{"compound": "a-InGaZnO4", "system": "O atom (bonded to 2 In and 2 Zn; 3.56 Å from the defect) at an O vacancy holding two H (charge +2; as one H on metal and a hydroxyl; the missing O was bonded to 3 In and 1 Zn; nearest metals Zn at 1.7 Å, In at 2.2 Å, In at 2.3 Å, In at 2.5 Å and Zn at 3.0 Å)", "method": "r²SCAN", "remark": "not checked against measurements; a learned potential made the glass; without the cell's charged background, about 0.2 eV higher per unit of positive charge; with the core hole its sign may differ", "initial-state contribution to the O 1s binding energy shift from the average over O atoms in the defect-free film [eV]": 0.42, "initial-state oxygen 1s core-electron binding energy minus that of the same atom without the defect [eV]": 0.49}